{"formula": "amorphous Al2O3 with 7.2 F per nm²", "case": "surface Al atom (bonded to F and 4 O, and to O of the adsorbate; 1.8 Å below the adsorbate-free surface's top heavy atom) beside intact adsorbed CoCp(CO)2, coverage 0.90 per nm²", "xc": "r2SCAN on r2SCAN+rVV10 geometries", "remark": "one small patch, and a learned potential made the glass; the surface is metastable, as it has a lower form; a bond of the surface opens", "ground-state Bader charge of Al [e]": 2.53, "Bader charge on core-ionised Al, counting the hole's positive charge [e]": 2.99}